Calculated properties

With MACE-MPA-0 (machine-learned potential), we obtain for BAl3N2As2 (#8) a bulk elastic modulus of 117 GPa. Calculations on Ba2SnBiO6 (#225) with MACE-MPA-0 (machine-learned potential) yield a bulk elastic modulus of 113 GPa. Calculations on ZnPbSn2Te4 (#10) with PET-OMAD-S (machine-learned potential) yield a bulk elastic modulus of 44 GPa. Calculations on CdZn2Se2S (#9) with Stillinger-Weber (force field) yield a bulk elastic modulus of 69 GPa. With DFT (PBEsol), we obtain for WPt (#51) a bulk elastic modulus of 328 GPa. With DFT (LDA), we obtain for Ba6SnGeO2 (Fm-3m) a bulk elastic modulus of 47 GPa. Calculations on Au2Ni3Sn2 (#166) with MACE-MPA-0 (machine-learned potential) yield a bulk elastic modulus of 126 GPa. Calculations on HfTaNb (#156) with PET-OMat-S (machine-learned potential) yield a bulk elastic modulus of 140 GPa. With MACE-MPA-0 (machine-learned potential), we obtain for TiRh4Al3 (#139) a bulk elastic modulus of 203 GPa. Calculations on Zr2MoRh (#123) with DFT (PBEsol) yield a bulk elastic modulus of 173 GPa. Calculations on Ag2LaPtGa (#107) with DFT (PBEsol) yield a bulk elastic modulus of 101 GPa. Calculations on RbKS (P42/mmc) with DFT (PBEsol) yield a bulk elastic modulus of 19 GPa. Calculations on NiSn2 (#225) with DFT (LDA) yield a bulk elastic modulus of 103 GPa. Calculations on NaGaSeTe (I212121) with DFT (PBEsol) yield a bulk elastic modulus of 24 GPa. Calculations on Zr4CN3 (#139) with PET-OMat-S (machine-learned potential) yield a bulk elastic modulus of 235 GPa. With DFT (PBEsol), we obtain for Sc3CuAl3Ge2 (#189) a bulk elastic modulus of 100 GPa.